| Compound | Symmetry | System | Method | V/N [Å3/atom] |
|---|---|---|---|---|
| zinc-blende beryllium monosulfide | F-43m | -3% [001] uniaxial strain | r2SCAN | 14.2 |